compound & system & theory & remark & E$_{B}$(Hf 4f7/2) (adsorbate-free surface E$_{vac}$ = 0, calibrated to one experimental line) [eV] \\
\hline
non-crystalline HfO$_{2}$ carrying 6.7 OH per nm² of surface & surface Hf atom (bonded to 6 O, and to N of the adsorbate; 1.4 Å below the adsorbate-free surface's top heavy atom) beside intact adsorbed Sn(NMe2)4, 0.84 nm⁻² coverage & PBEsol ΔSCF on r²SCAN+rVV10 geometries & its lab check passed, but had no case like this; one small patch, and a learned potential made the glass; its calibration, in a metal, may not carry over; at best metastable, as a reacted form is lower; a bond of the surface opens; less sure for a transition metal in a compound & 20.67 \\